Simulation summary

* RuRhCoAl3 (P3m1, #156), Si substitutional on Al (next to 6 Al, 3 Co, 2 Rh and 3 Ru), 1 in every 18 substituted: r2SCAN density of states within about 0.4 eV of the Fermi energy 0.217 states/eV per atom
* Li3Tl (Fm-3m): HISS density of states within about 0.4 eV of the Fermi energy 0.342 states/eV per atom
* Ta5B2Si (Fmmm, #69): HSE06 density of states within about 0.4 eV of the Fermi energy 0.248 states/eV per atom
* Mg2TiGa (P4/mmm, #123), neutral Xe interstitial, cell size N_atoms = 32: HSE06 density of states within about 0.4 eV of the Fermi energy 0.416 states/eV per atom